First-principles data

monoclinic Ta4As3P [No. 5] | PBE | density ρ: 11.83 g/cm³ | mean nearest-neighbor separation: 2.584 Å | unit-cell parameter a: 4.857 Å | b: 11.66 Å | length of lattice vector c: 4.856 Å | interaxial angle β in the conventional cell: 90.25 deg